DFT results

[LAK on r2SCAN geometries] InGaZnO₄ in a low-density amorphous state at 4.75 g/cm³, O atom (bonded to 1 In and 2 Zn; 3.31 Å from the defect) at an O vacancy (charge +2; the missing O was bonded to 1 In and 2 Zn; nearest metals In at 2.3 Å, Zn at 2.5 Å, Zn at 2.8 Å, Ga at 3.2 Å and Ga at 3.4 Å) (remark: such values missed their lab check; a learned potential made the glass): quadrupole coupling C_Q of ¹⁷O = 4.39 MHz